First-principles data

According to PBEsol ΔSCF on r2SCAN+rVV10 geometries, a surface Zn atom (bonded to 4 O; 2.6 Å below the adsorbate-free surface's top heavy atom) beside the adsorbed product of the step O-H* + O-AlEt2* → (O)2AlEt* + C2H6 (earlier: AlEt3 monomer binds at O-H and loses Et as C2H6) on amorphous InGaZnO4 with 6.9 OH groups/nm² (coverage 0.86 per nm²) (remark: its lab check passed, but had no case like this; one small patch, and a learned potential made the glass; the surface is metastable, as it has a lower form; its calibration, in a metal, may not carry over; the product may have lower forms) has a core-level Zn 2p3/2 binding energy (from the vacuum level of the adsorbate-free surface, calibrated to one measured line) of 1025.87 eV.

According to PBEsol ΔSCF on r2SCAN+rVV10 geometries, a surface Zn atom (bonded to O and 2 F, and to F of the adsorbate; 0.8 Å below the adsorbate-free surface's top heavy atom) beside reacted F2 (split into 2 × F (on Zn)) on wurtzite ZnO(10-10) face after fluorination to 11.9 F atoms per nm² (coverage 0.75 per nm²) (remark: its lab check passed, but had no case like this; the surface is metastable, as it has a lower form; its calibration, in a metal, may not carry over; other products may be lower) has a core-level Zn 2p3/2 binding energy (from the vacuum level of the adsorbate-free surface, calibrated to one measured line) of 1028.09 eV.